r²SCAN+rVV10 predicts that NbVNi6 intermetallic (space group P-6m2) (remark: doubtful: it includes the strain energy of another functional's geometry) has a formation energy referenced to the P63/mmc phases of VNi3 and NbNi3 of 18.21 meV per atom.